First-principles data

Calculations on CsK2PuO5 (Immm) with DFT (r2SCAN) yield a volume of 19.0 Å³/atom.
With DFT (r2SCAN), we obtain for Hf6FeZn5 (Immm) a states at the Fermi level of 0.51 per eV per atom.
Calculations on Sr3Ag3Zn (C2/m) with DFT (r2SCAN) yield a states at the Fermi level of 0.46 per eV per atom.
Calculations on PuOsB2 (Pnma) with DFT (r2SCAN) yield a net magnetic moment of 1.05 μB/atom.
With DFT (r2SCAN), we obtain for TaMoZn4 (F-43m) a colour CIELAB (L*) of 77, a colour CIELAB (a*) of -1, a colour CIELAB (b*) of -1 and a colour CIELAB (C*) of 1.
With DFT (r2SCAN), we obtain for Ca5Ag12Zn2 (C2/m) an electrons per atom (filled shells, Ag 4d) of 9.9, a band centre from the Fermi level (filled shells, Ag 4d) of -5.05 eV, an electrons per atom (filled shells, Zn 3d) of 10 and a band centre from the Fermi level (filled shells, Zn 3d) of -7.52 eV.
With DFT (r2SCAN), we obtain for NiPd3Pt12 (P4/mmm) a net magnetic moment of 0.27 μB/atom.
With DFT (r2SCAN), we obtain for MnPt6Ga (P4/mmm) a unscreened plasma energy of free electrons of 5.41 eV, a least unscreened plasma energy over polarisations of 5.35 eV, a lowest plasmon of 21.96 eV, a sunlight absorbed by an opaque piece of 37 %, a daylight through a 10 nm film of 17 % and a width of hyperbolic range of 0.00 eV.
Calculations on BaCu2Al3 (P6/mmm) with DFT (r2SCAN) yield a states at the Fermi level of 0.33 per eV per atom.
Calculations on PtSeS (R-3m) with hybrid DFT (HSE06) yield a calculated band gap of 1.12 eV.
With DFT (r2SCAN), we obtain for Ca2LaPt3 (Cmmm) an absorption of a small sphere in water (400 to 700 nm) of 22 μm²/μm³ and an absorption of a small sphere in water (700 to 1350 nm) of 6.1 μm²/μm³.
Calculations on Co2CuGe (I4/mmm) with DFT (r2SCAN) yield a mean Bader charge (Co) of -0.02 e, a mean Bader charge (Cu) of 0.03 e and a mean Bader charge (Ge) of 0.00 e.
With r²SCAN shifted to the HSE06 gap + SOC, we obtain for LiBiSnCl6 (P-31c) a refractive index at long wavelengths of 2.16, an electronic permittivity of 4.65, a refractive index at 589 nm of 2.33, a birefringence at long wavelengths of 0.013, a birefringence at 589 nm of 0.000 and an onset of direct absorption at 1 per μm of 2.39 eV.
Calculations on Mg2Ni3Ga (P63/mmc) with DFT (r2SCAN) yield a bulk modulus of 126 GPa.
With r²SCAN+rVV10, we obtain for Rb2Tl2Te3 (C2/m) a field gradient Vzz (Rb) of 4.05 ×10²¹ V/m², a field gradient's asymmetry (Rb) of 0.11, a quadrupole coupling size (Rb) of 13.1 MHz, a highest NQR line (Rb) of 6.55 MHz, a field gradient Vzz (Tl) of -15.8 ×10²¹ V/m² and a field gradient's asymmetry (Tl) of 0.90.
Calculations on MnFePt6 (P4/mmm) with DFT (r2SCAN) yield a mean Bader basin volume (Mn) of 9.6 Å³, a mean Bader basin volume (Fe) of 9.5 Å³ and a mean Bader basin volume (Pt) of 16.6 Å³.